Simulation summary

formula & space group & case & functional & result \\
\hline
MgCd3PdPtCu6 & R3m & - & GGA-PBEsol & density of states N(E) averaged over approximately E$_F$ ± 0.4 eV 0.302 states/eV per atom; enthalpy of mixing ΔH$_{mix}$ from the R-3m end members Mg$_4$PdPtCu$_6$ and Cd$_4$PdPtCu$_6$ -16.37 meV per atom \\
Cu2 Te3 Ti1 & P2$_1$/m, monoclinic & atomically thin sheet, 1 layer thick & DFT-LDA & density of states N(E) averaged over approximately E$_F$ ± 0.2 eV 0.250 states/eV per atom \\